At the B2GP-PLYP-D3(BJ)//ωB97X-D3(BJ) level, gaseous NbCl2 (name: niobium dichloride) (remark: the doublet is spin-contaminated, so the true gap may differ much) shows a doublet–quartet electronic energy gap (ED − EQ) of 0.56 eV. According to B2GP-PLYP-D3(BJ)//ωB97X-D3(BJ), gaseous CoBr⁻ (quartet, anion of: cobalt monobromide) (remark: the doublet is spin-contaminated, so the true gap may differ much; a ground state's spin is unsure) has a doublet–quartet electronic energy gap (ED − EQ) of -0.02 eV. At the B2GP-PLYP-D3(BJ)//ωB97X-D3(BJ) level, gaseous RhF2 (name: rhodium difluoride) (remark: the doublet is spin-contaminated, so the true gap may differ much) shows a doublet–quartet electronic energy gap (ED − EQ) of 0.49 eV. According to r²SCAN-D4//ωB97X-D3(BJ), gaseous FeF(CO)2 (name: dicarbonylfluoroiron) (remark: a ground state's spin is unsure) has a doublet–quartet electronic energy gap (ED − EQ) of -0.15 eV. At the r²SCAN-D4//ωB97X-D3(BJ) level, gaseous ZrCpMe⁻ (quartet, anion of: (cyclopentadienyl)(methyl)zirconium) (remark: a ground state's spin is unsure) shows a doublet–quartet electronic energy gap (ED − EQ) of 0.08 eV. At the r²SCAN-D4//ωB97X-D3(BJ) level, gaseous Ir(EtCp)⁻ (quartet, anion of: (ethylcyclopentadienyl)iridium) shows a doublet–quartet electronic energy gap (ED − EQ) of 0.46 eV. According to ωB97M-V//ωB97X-D3(BJ), gaseous MoCl3(OMe)⁻ (quartet, anion of: trichloro(methoxo)molybdenum) (remark: the doublet is spin-contaminated, so the true gap may differ much) has a doublet–quartet electronic energy gap (ED − EQ) of 0.48 eV. At the r²SCAN-D4//ωB97X-D3(BJ) level, gaseous Co(allyl)⁻ (quartet, anion of: (allyl)cobalt) (remark: the doublet is spin-contaminated, so the true gap may differ much; a ground state's spin is unsure) shows a doublet–quartet electronic energy gap (ED − EQ) of 0.26 eV.